formula  system  method  remark  ¹⁷O quadrupole coupling C_Q (eQV_zz/h) [MHz]  η (EFG)
amorphous InGaZnO4  O atom (neighbours Ga at 1.87 Å (which has 4 O), In at 2.07 Å (5 O), In at 2.13 Å (4 O); 3.26 Å from the defect) at an O vacancy (charge 0; the missing O was bonded to 2 In and 1 Ga; nearest metals In at 1.9 Å, In at 1.9 Å, Ga at 3.0 Å, In at 3.1 Å and Ga at 3.5 Å)  HSE06 on r²SCAN geometries  such values missed their lab check; a learned potential made the glass  4.34  0.54